[r²SCAN+rVV10] hydroxylated β-Ga2O3(010), with 5.8 terminal OH and 5.8 bridging OH per nm², Ti atom (in C9H21O3Ti; bonded to 3 O, and to 3 O of the surface) of the adsorbed product of the step O-H* + Ti(OiPr)4 → O-Ti(OiPr)3* + iPrOH, coverage 0.73 per nm² (remark: the product may have lower forms): smallest bond length d(Ti–O) = 1.80 angstrom, d_max(Ti–O) = 1.95 angstrom, length of the shortest bond from titanium to surface oxygen = 1.93 angstrom, longest adsorbate–surface Ti–O bond = 2.24 angstrom, height above the topmost non-hydrogen atom of the adsorbate-free surface = 0.1 angstrom